formula & theory & remark & calculated Tauc gap [eV] & refractive index at 633 nm \\
\hline
Ta0.73W0.27O2.63 glass & r²SCAN with HSE06's shift & a learned potential made the glass & 4.15 & 2.063 \\